Calculated properties

formula  system  theory  remark  result
Ir(acac)(CO)2* → Ir(acac)(CO)* + CO* on Ir(111) with 11.2 Al per nm² preadsorbed  1.61 nm² cell, acac: acetylacetonate  r²SCAN+rVV10//rev-vdW-DF2  the same calculation in rev-vdW-DF2 missed its lab check on clean surfaces' barriers; the surface itself rearranges; a bond is so stretched that an adsorbate may be little more than its pieces; the layer rearranges into a higher form than its reference, and a lower one may exist; it may split as it lands; the search may have missed a lower arrangement of the layer; a lower path, on which other bonds change too, may exist; DFT didn't follow the whole path  activation barrier from the adsorbed reactant 0.70 eV
the reaction Rh(C2H4)2(acac)* → Rh(CH3C(O)CHC(CH2)O)(C2H4)2* + H* on Rh(111) precovered with 5.7 NH per nm²  1.57 nm² cell, acac: acetylacetonate  rev-vdW-DF2  this method missed its lab check on clean surfaces' barriers; the barrier may be far too high, as the path may not begin at the reactant's lowest pose  activation barrier from the adsorbed reactant 1.17 eV
the reaction CH3CH2OH* → CH3CH2O* + H* on Ru(0001) precovered with 2.9 CH2CHCH2 per nm²  1.02 nm² cell  RPBE//rev-vdW-DF2  the reactant is unbound in this method, so this means little  activation barrier from the adsorbed reactant 0.66 eV
decomposition of surface-bound CH3CH2OH to surface-bound CH2CH2OH and H on Mo(110) with 2.9 coadsorbed (CH3)3CN per nm²  surface cell area 1.75 nm²  RPBE//rev-vdW-DF2  the reactant is unbound in this method, so this means little  activation barrier from the adsorbed reactant 1.39 eV
the reaction Ru(tmm)(CO)3* → Ru(CO)3* + tmm* on Al-terminated RuAl(100) precovered with 6.2 CH3 per nm²  1.61 nm² cell, tmm: trimethylenemethane  optB88-vdW//rev-vdW-DF2  the same calculation in rev-vdW-DF2 missed its lab check on clean surfaces' barriers; a lower path may have been missed; DFT didn't follow the whole path; the saddle is mainly another motion than the bond's breaking  activation barrier from the adsorbed reactant 1.52 eV; energy of the transition state relative to the gas-phase reactant 0.69 eV
reaction cyclo[CCHCHCHCH]* → CHCHCHCHC* on Si-terminated hexagonal MoSi2(10-11)  -  optB88-vdW//rev-vdW-DF2  the same calculation in rev-vdW-DF2 missed its lab check  activation barrier from the adsorbed reactant 1.22 eV
reaction AlCl3* → AlCl2* + Cl* on Al-terminated θ-CuAl2(001) precovered with 2.2 hfac per nm²  1.83 nm² cell, hfac: hexafluoroacetylacetonate  RPBE//rev-vdW-DF2  the layer rearranges into a lower form than its reference; the surface itself rearranges; counts from the reactant's rearranged layer; the search may have missed a lower arrangement of the layer; the reactant is unbound in this method, so this means little  activation barrier from the adsorbed reactant 0.53 eV